rhombohedral MnGa (R-3m), Si-on-Ga substitution (site 1 of 3), 1 in 13 by HSE06 (remark: doubtful) -> net spin moment of the cell 43.21 μB
tetragonal Nb2Ru3Al (P4/mmm), neutral Ru-site vacancy (8-fold site), 24-atom cell by r2SCAN -> density of states within about 0.4 eV of the Fermi level 0.491 states/eV per atom